BaLuAuSe3 (Cmcm)
functional: rev-vdW-DF2
atomic volume: 26 Å3/atom